{"compound": "O dangling bond (backed by one Si) with added F near the interface of SiO2 on the polar faces of 4H-SiC", "system": "3.3 Å from interface 1 on the amorphous SiO₂ side, Si-face (0001) 4H-SiC/SiO₂ interface", "method": "HSE06 hybrid DFT", "remark": "one site in one model; shallow levels aren't counted; a lower structure may be missing; the passivant doesn't stay bonded at the defect; the defect moves or rebonds away from this site; a charge that is stable in HSE06 wasn't tried in r2SCAN; its depth differs with its charge", "stable charge with the Fermi level at the VBM of 4H-SiC [e]": 1, "stable charge with the Fermi level at the CBM of 4H-SiC [e]": -2}